Formula, Theory, Remark, Reaction energy at infinite separation of the adsorbed species [eV]
reaction Ta((CH3)3CN)(N(CH3)2)2* → Ta((CH3)3CN)(N(CH3)2)* + N(CH3)2* on Al-terminated Al3Ta(110), r2SCAN+rVV10//rev-vdW-DF2, this method puts whole depositions too far uphill, -0.29